DFT results

| formula | symmetry | theory | remark | formation energy [eV/atom] |
|---|---|---|---|---|
| chromium phosphide (CrP2) | P-6m2, No. 187 | WC | - | -0.43 |
| LaAuAl5 intermetallic | P4/mmm, No. 123 | PET-OMAD-S (machine-learned potential) | - | -0.31 |
| CaZn4O5 | I4/mmm | MACE-MPA-0 (machine-learned potential) | - | -1.73 |
| PbZn3SSe3 | Cm, No. 8 | LDA | - | -0.50 |
| scandium aluminum germanide (Sc2Al3Ge) | R-3m, No. 166 | OFR2 | - | -0.51 |
| LaAg2Zn | R-3m | MACE-MPA-0 (machine-learned potential) | - | -0.25 |
| ordered AlSb0.4As0.6 | Cm, No. 8 | SCAN+rVV10 | doubtful: it includes the strain energy of another functional's geometry | -0.40 |
| TiPtAu2 intermetallic | Cmcm, No. 63 | LDA | doubtful: it includes the strain energy of another functional's geometry | -0.45 |
| Cs2HfBr4I2 | I4/mmm, No. 139 | GGA-PBEsol | - | -1.71 |
| InGaSe2Te | Cm | r²SCAN+D3(BJ) | - | -0.54 |
| ordered Ga0.25Sc0.25In0.5N | Cmmm, No. 65 | MACE-MPA-0 (machine-learned potential) | - | -0.30 |
| Mg3Sc4Al intermetallic | P4/mmm, No. 123 | LDA | - | -0.15 |